Calculated properties

| formula | space group | theory | D_calc [g/cm3] | average nearest-neighbor distance [angstrom] | a [angstrom] | lattice constant c [angstrom] | average nearest-neighbor distance at the 12-coordinate Ta site [angstrom] |
|---|---|---|---|---|---|---|---|
| TaCuGeSi | P4/nmm, #129 | r2SCAN | 9.903 | 2.511 | 3.629 | 8.791 | 2.795 |